DFT (LDA) run on polar orthorhombic (Pca21) ZrO2 with Ge on 6.25% of the cation sites and Sn on 6.25% of the cation sites, stress-free boundary conditions, one quasirandom Zr28Ge2Sn2O64 simulation cell, whole-cell polarization switching that swaps polar and spacer layers (remark: not checked against measurements) finished: switching barrier = 10.4 meV per formula unit, energy of the reversed state relative to the start, with the dopants left in place = -4.1 meV per formula unit, spontaneous polarization (half the charge switched along c) = 43.1 μC/cm²
DFT-PBEsol run on polar orthorhombic (Pca21) ZrO2 with Si on 3.12% of the cation sites and Ti on 3.12% of the cation sites, stress-free boundary conditions, one quasirandom Zr30SiTiO64 simulation cell, whole-cell polarization switching that swaps polar and spacer layers (remark: not checked against measurements; the polar phase is strongly distorted) finished: switching barrier = 2.8 meV per formula unit, energy of the reversed state relative to the start, with the dopants left in place = -0.7 meV per formula unit, spontaneous polarization (half the charge switched along c) = 37.7 μC/cm²
DFT-PBEsol run on polar orthorhombic (Pca21) ZrO2 with Sr on 6.25% of the cation sites and Mo on 6.25% of the cation sites, stress-free, one quasi-random Zr28Sr2Mo2O64 cell, lowest unconstrained path found for polarization reversal in 32 formula units (remark: not checked against measurements; the path passes a structure below both polar states; its saddle is one of uniform reversal) finished: switching barrier = 4.2 meV per formula unit
DFT (LDA) run on polar orthorhombic (Pca21) HfO2 with Ti on 12.5% of the cation sites, (001) film at 0% biaxial strain, one quasi-random Hf28Ti4O64 cell, uniform polarization reversal through the tetragonal structure (remark: not checked against measurements) finished: switching barrier = 65.5 meV per formula unit, energy of the reversed state relative to the start, with the dopants left in place = 1.9 meV per formula unit, spontaneous polarization (half the charge switched along c) = 58.5 μC/cm²
DFT (LDA) run on wz-GaN:Zn,Ge with 16.7% Zn and 16.7% Ge as percentages of all cation sites, zero external stress, single Ga32Zn8Ge8N48 SQS cell, lowest-lying free (unconstrained) switching path found, 48-f.u. cell (remark: not checked against measurements) finished: switching barrier = 107.8 meV per formula unit
r2SCAN+rVV10 run on HfO2 (polar orthorhombic Pca2₁) doped with Be on 3.12% of the cation sublattice and charge-balanced by vacancies on 1.56% of O sites, 0% biaxially strained (111) film, disorder represented by a single Hf31BeO63 SQS, concerted polarization flip along the tetragonal pathway (remark: not checked against measurements; the tetragonal structure is distorted) finished: switching barrier = 59.2 meV per formula unit, energy of the reversed state relative to the start, with the dopants left in place = 6.2 meV per formula unit, spontaneous polarization (half the charge switched along c) = 50.3 μC/cm², spontaneous polarization (normal to the film) = 29.4 μC/cm²
r2SCAN+rVV10 run on polar orthorhombic (Pca21) Hf0.5Zr0.5O2 with La on 12.5% of the cation sites and W on 6.25% of the cation sites, zero stress, single Hf13Zr13La4W2O64 SQS, homogeneous polarization switching via the tetragonal phase (remark: not checked against measurements) finished: switching barrier = 11.2 meV per formula unit, energy of the reversed state relative to the start, with the dopants left in place = -4.6 meV per formula unit, spontaneous polarization (half the charge switched along c) = 40.1 μC/cm²
r2SCAN+rVV10 run on HfO2 (polar orthorhombic Pca2₁) doped with Gd on 6.25% of the cation sublattice and charge-balanced by vacancies on 1.56% of O sites, (111) film with εxx = εyy = -3% in the film plane, one Hf30Gd2O63 SQS supercell, homogeneous reversal, former spacer layers carrying the polarization afterwards and former polar layers acting as spacers (remark: not checked against measurements) finished: switching barrier = 49.8 meV per formula unit, energy of the reversed state relative to the start, with the dopants left in place = 20.0 meV per formula unit, spontaneous polarization (half the charge switched along c) = 54.6 μC/cm², spontaneous polarization (normal to the film) = 32.9 μC/cm²
DFT-PBEsol run on wurtzite AlN with Mg on 8.33% of the cation sites and Ti on 8.33% of the cation sites, (0001) film at +2% biaxial strain, one quasi-random Al40Mg4Ti4N48 cell, uniform polarization reversal through the layered hexagonal structure (remark: not checked against measurements) finished: switching barrier = 152.5 meV per formula unit, energy of the reversed state relative to the start, with the dopants left in place = 5.1 meV per formula unit, spontaneous polarization (half the charge switched along c) = 116.5 μC/cm²
DFT (LDA) run on polar orthorhombic (Pca21) ZrO2 with Y on 6.25% of the cation sites and Nb on 6.25% of the cation sites, (001) film at +2% biaxial strain, one quasi-random Zr28Y2Nb2O64 cell, lowest unconstrained path found for polarization reversal in 32 formula units (remark: not checked against measurements; the path passes a structure below both polar states; its saddle is one of uniform reversal) finished: switching barrier = 21.2 meV per formula unit
HSE06 on r2SCAN+rVV10 geometries run on Hf0.25Zr0.75O2 (polar orthorhombic Pca2₁) doped with Sc on 6.25% of the cation sublattice and charge-balanced by vacancies on 1.56% of O sites, stress-free, one Zr23Hf7Sc2O63 SQS, homogeneous ferroelectric reversal, oxygen shifting across the cation planes via the Pbcm phase (remark: not checked against measurements) finished: switching barrier = 168.8 meV per formula unit
r2SCAN+rVV10 run on polar orthorhombic (Pca21) Hf0.5Zr0.5O2 with Al on 12.5% of the cation sites and W on 6.25% of the cation sites, stress-free, one quasi-random Hf13Zr13Al4W2O64 cell, uniform polarization reversal with the polar and spacer layers swapping roles (remark: not checked against measurements; another path to the same state is lower) finished: switching barrier = 14.8 meV per formula unit